formula  symmetry  case  theory  result  measured
C10H8N2S  P-1  P = 4.5 GPa  rVV10  hole mass (harmonic mean over directions) 2.683 m_e  -
Fe4CoIn2  R-3m  +1.5% strain along [0001], no Poisson relaxation  PBEsol  magnetic moment 1.45 μB/atom  -
ilmenite-type CdSnO3  -  -  M08-SO  computed smallest direct gap 5.676 eV  band gap = 3.07 eV (ilmenite)
Y2NiZnO6  C2/m  -  vdW-DF3-opt2  computed band gap 1.13 eV  -